Simulation summary

Q: What does r²SCAN + spin-orbit coupling + Boltzmann transport with a constant mean free path give for trigonal SrAl2Ge2 (P-3m1) (r2SCAN-relaxed structure) (remark: the same calculation in r2SCAN missed its lab check; its Fermi surface is small, so slight doping could change this greatly; it has a gap, or nearly one, in some functional, so may be no metal; the mean Hall coefficient's sign depends on the scattering that is assumed; so anisotropic that a polycrystal's value can lie far from the mean)?
A: The Hall carrier concentration nH at 295 K (from the magnitude of the mean RH) is 0.0731 ×10²² cm⁻³ and the μH(295 K) per nm of mean free path is 3.34 cm²/Vs.

Task: estimate the transition-state theory on PBEsol result for a single Ni adatom on a pseudomorphic Ni overlayer one atomic layer thick on Cu(100) (remark: not checked against measurements; the added element's arrangement is assumed; the prefactor is assumed, and may be tenfold off).
Answer: per-path rate constant for adatom exchange with a surface atom at 25 °C 140000 s⁻¹, per-path rate constant for adatom exchange with a surface atom at 100 °C 4.5e+06 s⁻¹, per-path rate constant for adatom exchange with a surface atom at 250 °C 2.4e+08 s⁻¹ and per-path rate constant for adatom exchange with a surface atom at 400 °C 2.1e+09 s⁻¹

Q: What does r²SCAN+rVV10 give for a Cl atom (bonded to C of the surface) of reacted Cl2 (split into CH3Cl (with CH3 from the slab, with no bond to the surface) and Cl (on Si)) on amorphous SiO2 with 4.1 Si-CH3 per nm² (coverage 0.69 per nm²) (remark: one small patch, and a learned potential made the glass; other products may be lower)?
A: The interatomic distance of the Cl-C bond (adsorbate to substrate) is 1.79 Å and the z coordinate relative to the highest non-hydrogen atom of the slab without adsorbate is -0.6 Å.

Task: estimate the ωB97X-D3(BJ) result for gaseous SbO2Cl (name: chlorodioxoantimony).
Answer: Hirshfeld partial charge on antimony 0.84 e, partial charge per O atom (Hirshfeld) -0.38 e and Hirshfeld partial charge on chlorine -0.08 e

Task: estimate the r²SCAN + T-matrix and Boltzmann transport result for a Ta-for-Al substitution in zinc-blende aluminum phosphide (F-43m) (neutral defect with 2 unpaired electrons, concentration 1 × 10²⁰ cm⁻³) (remark: this method missed its lab check; leaves out scattering by the defect's spin or reorientation).
Answer: phonon thermal conductivity at room temperature with the defect's mass mismatch but unchanged force constants 40.4 W m⁻¹ K⁻¹ and lattice thermal conductivity κL at room temperature including only the force-constant perturbation of the defect 79.0 W m⁻¹ K⁻¹

Task: estimate the r²SCAN result for an In atom (neighbours O at 2.13, 2.13, 2.14, 2.16, 2.22 and 2.44 Å; nearest metal Zn at 3.02 Å; 3.61 Å from the defect) at an O vacancy (charge +1; the missing O was bonded to 3 Ga; nearest metals Ga at 1.8 Å, Ga at 1.9 Å, Ga at 2.1 Å, Zn at 2.7 Å and Ga at 3.6 Å) in amorphous In-Ga-Zn oxide (In:Ga:Zn = 1:2:1) (remark: a learned potential made the glass; this form is never the stable one in HSE06).
Answer: site-projected s spin magnetisation (PAW sphere) 0.002 electrons, α minus β p-electron population in the atom's PAW sphere 0.002 electrons and on-site d spin population (PAW sphere) 0.001 electrons

Task: estimate the GGA-PBEsol result for defective WZ GaN ([V_cation] = 2.08% of cation sites, [V_N] = 2.08% of N sites, mutually compensating) (monodomain state, Ga47N47 cell at its equilibrium lattice parameters) (remark: the gap is narrow, which makes responses unsure).
Answer: elastic stiffness C11 312 GPa, elastic stiffness C12 117 GPa, elastic stiffness C13 85 GPa, elastic stiffness C33 343 GPa and elastic stiffness C44 82 GPa

Task: estimate the HSE result for substitutional defect Nb_Hf in an unsupported 1T-HfS2 sheet one monolayer thick (remark: such sites, shapes and spins missed their lab check).
Answer: total spin magnetization for charge state +1 0.0 μ_B, Nb–S bond length to the nearest neighbor (q = +1) 2.42 Å, q_Bader(Nb), charge state +1 2.17 e, total spin magnetization for charge state 0 1 μ_B, Nb–S bond length to the nearest neighbor (q = 0) 2.46 Å and q_Bader(Nb), charge state 0 1.96 e

Q: What does r²SCAN+rVV10 give for H2 adsorbed on a full inhibitor layer of methanesulfonic acid (bound by MeSO3H → CH3SO3* + ½ H2; 6.1 per nm²) on clean tungsten (110) surface (1.48 nm² surface unit cell) (remark: this method missed its lab check on layers' densities and losses)?
A: The molecular adsorption energy (negative if bound) is -0.08 eV.

Task: estimate the ωB97M-V//ωB97X-D3(BJ) result for the gas-phase dissociation TaCl2(NMe2)⁻ → TaCl(NMe2) + Cl⁻ (remark: not checked against measurements; a ground state's spin is unsure; spin-contaminated).
Answer: dissociation energy (T = 0 K) 2.08 eV

Q: What does r²SCAN+rVV10 give for an inhibitor layer of butylsilane (bound by SiH3(nBu) → SiC4H11* + ½ H2) on clean (100) surface of TiN (0.6 molecules per nm² in a 1.78 nm² surface cell)?
A: The surface work function is 3.05 eV.

Q: What does r²SCAN+rVV10 give for Pca2₁ HfO2 with 6.25% B on cation sites, compensated by vacancies on 1.56% of O sites (mechanically free, single SQS configuration Hf30B2O63, uniform polarization flip, spacer layers turn polar and polar layers turn into spacers)?
A: The mean displacement of the anion sublattice relative to the cation sublattice is 0.442 Å and the average dynamical charge per anion along the switching path is -1.93 e.

Task: estimate the ωB97M-V/SMD//B3LYP-D4 result for the aqueous cleavage of the Ge-O bond of GeH(GeH3)2-OH (a cluster model of germanium) by F⁻ (3 further explicit waters, etchant at 1 mol/L, associative path) (remark: this method missed its lab check; rough, as its top isn't a saddle).
Answer: gas-phase electronic energy component of the Gibbs free energy of activation at 25 °C -7.8 kJ/mol, continuum solvation component of the Gibbs free energy barrier at 25 °C 34.9 kJ/mol, ZPE correction to the activation free energy at 25 °C 2.6 kJ/mol, thermal contribution to the activation enthalpy (excluding zero-point energy) at 25 °C -0.9 kJ/mol and entropic component of the activation free energy (−TΔS, 25 °C) 57.4 kJ/mol

Task: estimate the rev-vdW-DF2 result for the SiCl3CH3 adsorbate on Mo(110).
Answer: ΔZPVE on adsorption 0 eV, net atoms-in-molecules (AIM) charge of the adsorbate -0.11 e, adsorbate-induced work function change, one adsorbate per 1.12 nm² -0.77 eV and highest-frequency harmonic mode of the adsorbate 3032 cm⁻¹

Task: estimate the r²SCAN result for the complex of Cl with a Si dangling bond (three Si neighbors) in the vicinity of the Si(001)/Al2O3 interface (top interface Al2O3/Si(001), no. 1, 0.9 Å on the Si side) (remark: one site in one model; shallow levels aren't counted; a lower structure may be missing; the passivant also bonds to other atoms).
Answer: stable charge q for EV ≤ EF ≤ EC of Si 0.00 e

Task: estimate the rev-vdW-DF2 result for gamma′-tetranickel nitride.
Answer: closest Ni–Ni separation 2.623 Å and d_min(N-Ni) 1.855 Å

Q: What does rev-vdW-DF2 give for dissociation of adsorbed SiBr2I into SiBr2* and I* on Si-terminated t-MoSi2(112) (tetragonal) (remark: the saddle is mainly another motion than the bond's breaking)?
A: The Si-I bond length in the transition state (breaking bond) is 2.69 Å, the abs(ν_imag) at the TS, rigid slab is 4 cm⁻¹, the Bader charge on the adsorbate in the transition state (net) is -0.38 e and the ZPVE correction to the forward barrier height is -0.01 eV.

Q: What does rev-vdW-DF2//r²SCAN+rVV10 give for a neutral P atom on As's site in (001)-oriented GaAs with a clean c(4×4)α surface (surface cell area 1.28 nm²) (remark: r2SCAN+rVV10 missed its lab check)?
A: The segregation energy from the eighth atomic layer to the top atomic layer (negative if favourable) is 0.35 eV, the segregation energy from the eighth atomic layer to the second atomic layer (a fourfold site) (negative if favourable) is 0.06 eV, the segregation energy from the eighth atomic layer to the second atomic layer (a fourfold site next to two anions) (negative if favourable) is 0.12 eV, the segregation energy from the eighth atomic layer to the second atomic layer (a threefold site) (negative if favourable) is 0.24 eV, the segregation energy from the eighth atomic layer to the second atomic layer (a threefold site next to one anion) (negative if favourable) is 0.25 eV and the segregation energy from the eighth atomic layer to the fourth atomic layer (negative if favourable) is -0.05 eV.

Task: estimate the r²SCAN+rVV10 result for a 4-monolayer-thick WSe2 film with AbA BcB CaC BcB stacking order (bottom-up stacking notation, uppercase anions).
Answer: interlayer distance between the facing atomic planes of layers 1 and 2 from the bottom 3.281 Å, interlayer distance between the facing atomic planes of layers 2 and 3 from the bottom 3.274 Å and interlayer distance between the facing atomic planes of layers 3 and 4 from the bottom 3.279 Å

Task: estimate the HSE result for a C-for-O substitution adjacent to a H interstitial defect in monoclinic zirconia (charge 0, spin 1/2, on the O site with 3 Zr at a mean 2.09 Å, about C1 symmetry, nucleus: Zr with 6 O at 2.04 to 2.29 Å and 1 C at 2.33 Å, 2.33 Å from the atom with the most spin) (remark: this charge is never the stable one; the isotropic part lacks core polarization).
Answer: axial hyperfine parameter b of ⁹¹Zr (defined by A∥ = a + 2b) -6.53 MHz

Task: estimate the r²SCAN on r²SCAN+rVV10 geometries result for Al substituting for Hf at the 180° domain wall on (100) in ferroelectric orthorhombic (Pca2_1) Hf0.5Zr0.5O2 (with the tetragonal pattern reversed and the polar layers in register, cations ordered in planes that alternate along c, charge -1, defect at (0, 0, 0) of the non-polar parent's cell, one defect per 51 Å² of wall) (remark: not checked against measurements; the wall slides freely from some places; the wall is held partway through a step, so it depends on the defects' spacing; uncorrected for its images' field, which can attract the wall).
Answer: defect–domain-wall binding energy (positive = attractive) 0.252 eV

Q: What does ωB97M-V//ωB97X-D3(BJ) give for the gas-phase dissociative electron attachment e⁻ + HfMeCl → HfMe⁻ + Cl (remark: not checked against measurements)?
A: The Eth (thermochemical, 0 K) is 5.20 eV.

Q: What does optB88-vdW//r²SCAN+rVV10 give for the reaction O-H* + MoO2Cl2 → O-MoOCl2(OH)* on a-Ta2O5 (4.7 OH/nm²) (1.27 nm² surface unit cell) (remark: r2SCAN+rVV10 missed its lab check on barriers; a lower path may exist; a proton moves first, over the path's highest saddle; includes a surface proton's move; one patch of a glass that a learned potential made; other bonds change too; the slab has a lower form)?
A: The ΔE‡ (from the adsorbed state) is 0.13 eV.

Task: estimate the dielectric-dependent range-separated hybrid r²SCAN result for free-standing 2H-MoS2 monolayer containing Zr_Mo beside V_S (remark: such values missed their lab check).
Answer: E(+1/0) - E_VBM 0.22 eV, E_CBM - E(+1/0) 2.53 eV, ε(+1/0) vs. vacuum -6.44 eV, E(0/-1) - E_VBM 1.20 eV, E_CBM - E(0/-1) 1.55 eV and ε(0/-1) vs. vacuum -5.46 eV

Q: What does ωB97X-D3(BJ) give for the gas-phase protolysis Ru(EtCp)(dmpd) + N2H4 → Ru(NH2NH)(dmpd) + EtCpH (EtCpH: 1-ethylcyclopentadiene, dmpd: 2,4-dimethylpentadienyl)?
A: The length of the newly formed Ru–N bond in the first product is 1.95 Å, the Ru-N Mayer BO (bond formed, product 1) is 1.17, the Hirshfeld charge q(Ru) in the first product is 0.34 e, the r_H–C (new bond in product 2) is 1.11 Å and the Mayer bond order of the new H-C bond in the second product is 0.92.

Q: What does HSE give for rhombohedral Al5Mo (R-3c) (remark: not checked against measurements)?
A: The Sharvin conductance per unit area through the (0001) plane is 0.370 ×10¹⁵ S/m², the Sharvin conductance per unit area through the (10-10) plane is 0.339 ×10¹⁵ S/m², the Sharvin conductance per unit area through the (11-20) plane is 0.334 ×10¹⁵ S/m², the Sharvin conductance per unit area through the (10-11) plane is 0.341 ×10¹⁵ S/m² and the direction-averaged specific Sharvin conductance is 0.343 ×10¹⁵ S/m².

Q: What does HSE06 on r²SCAN geometries give for mode I cleavage on (110) in cubic calcium fluoride (CaF2) (Fm-3m) (cubic fluorite lattice, fracture between atomic layers initially separated by 1.92 Å, both terminating layers containing calcium and fluorine) (remark: not checked against measurements)?
A: The relaxed cleavage energy (sum over both faces, 1×1 cell) is 1.291 J/m².

Q: What does RPBE on rescaled r²SCAN geometries give for an unsupported 1.72-nm-thick nanosheet with (100) faces, made of tetragonal tantalum arsenide (TaAs) (I4_1md) (at 300 K, for charge transport in the [010] direction in a slab of 10 atomic planes) (remark: not checked against measurements; very sensitive to the Fermi level)?
A: The ballistic conductance per unit width at E − EF = -0.2 eV is 4.00 G₀/nm, the ballistic conductance per unit width at E − EF = -0.1 eV is 4.38 G₀/nm, the ballistic conductance per unit width at E − EF = +0.1 eV is 2.90 G₀/nm and the ballistic conductance per unit width at E − EF = +0.2 eV is 4.41 G₀/nm.

Task: estimate the DD-PBE0 result for substitutional Cl on the O site in amorphous In-Zn-O (In:Zn = 1:5) (O site, first-shell Zn at 1.96, 1.99, 2.01 and 2.09 Å in the undefected cell) (remark: a learned potential made the glass; not checked against measurements; one site in one model; the ion has left its site, so it's more like an interstitial near a neutral vacancy; includes a lasting rearrangement of the glass).
Answer: E_CBM - E(+1/-1) -0.73 eV

Task: estimate the HSE result for an O vacancy in a stack of amorphous Al2O3 between W(110) electrodes (1.4 Å from the electrode's outer plane at interface 1, at a site bonded to 1 Al + 3 W, 8.8×10¹³ per cm²) (remark: one site in one model; another form of the defect shifts it differently; only its sign was checked against measurements).
Answer: shift in electron barrier height (positive if the EWF increases) -0.35 eV

Task: estimate the r²SCAN+rVV10 result for the reaction Al-O + H2O → Al-OH + H-O of one molecule with one Al-O bond in amorphous Al3O3N (at one 1.74 Å bond picked for a low transition state, with the attacked Al bonded to 3 O and 1 N, and the leaving O to 3 Al at angles of 117° and 126° to the bond, at the transition state) (remark: a learned potential made the glass; other bonds change too; the attacked bond doesn't fully break).
Answer: Bader charge on the attacked Al atom 2.48 e, q_Bader(leaving O) -1.60 e, q_Bader(O of the molecule) -1.44 e and net Bader charge on the transferring H 0.64 e

Q: What does harmonic transition-state theory on r²SCAN+rVV10//rev-vdW-DF2 give for the decomposition of surface-bound RhCl(PF3)2 to surface-bound Rh(PF3)2 and chlorine adatom on Rh(211) (remark: the same calculation in rev-vdW-DF2 missed its lab check on barriers; a bond is so stretched that an adsorbate may be little more than its pieces; it probably has a faster way to split; the slab's lower magnetic state isn't used)?
A: The lg(k_fwd/s⁻¹) at 200 °C is 11.5, the lg(k_fwd/s⁻¹) at 300 °C is 11.7 and the lg(k_fwd/s⁻¹) at 400 °C is 11.8.